Computed values

ordered Cd0.4Hg0.6S0.2Te0.8 in Cm, no. 8, -2.4% uniaxial strain parallel to [010] / PET-MAD-S 1.6+D3(BJ) (machine-learned potential) / mean atomic volume: 32 Å^3/atom
Cd2SiS4 in I-42m, no. 121, +3% uniaxial strain parallel to [100] / PBEsol (remark: without LO-TO splitting) / highest optical phonon frequency at Γ: 525 cm-1
Ni2Ge2STe3 in R3m / HSE06 / calculated bandgap: 0.0 eV
AuCuGa2Te2Se2 in C2 / PBEsol / E_f: -0.3 eV/atom